Computed values

With PET-OMAD-S (machine-learned potential), we obtain for the (110) facet of zirconium platinum silicide (ZrPtSi) (space group F-43m) (8.7 Å thin film) a surface energy σ of 2.08 J m⁻².
Calculations on the (110) surface of PtIn2 (space group Fm-3m) (6.8 Å film) with PBEsol yield a surface energy σ of 1.02 J m⁻².